Simulation summary

Within MACE-MPA-0+D3(BJ) (machine-learned potential), Sn₂S₃Se in R-3m is found to have a polycrystalline shear modulus in the Voigt-Reuss-Hill approximation of 28.13 GPa, a Young's modulus (Voigt–Reuss–Hill average) of 70.66 GPa, a single-crystal elastic constant C11 of 85.76 GPa, a single-crystal elastic constant C12 of 26.56 GPa, a single-crystal elastic constant C13 of 26.78 GPa and a single-crystal elastic constant C33 of 104.0 GPa.
Within Stillinger-Weber (force field), Cd2Zn2SeS3 in Fmm2 is found to have a polycrystalline shear modulus in the Voigt-Reuss-Hill approximation of 35.24 GPa, a Young's modulus (Voigt–Reuss–Hill average) of 90.35 GPa, a maximum zone-centre vibrational frequency of the computational cell of 436.3 1/cm and a mixing energy relative to CdZnS₂ and CdZnSe₂ in the P-4m2 structure of 6.557 meV per atom.